Compound, Case, Functional, Remark, Formation energy at the most stable site (charge +2) [eV], Formation energy at the most stable site (charge 0) [eV]
an O vacancy in amorphous InGaZnO4 of low density (4.75 g/cm³), "mean over samples, Fermi level at the conduction band minimum, against ½O2", DD-PBE0, a learned potential made the glass; not checked against measurements, 4.09, 2.53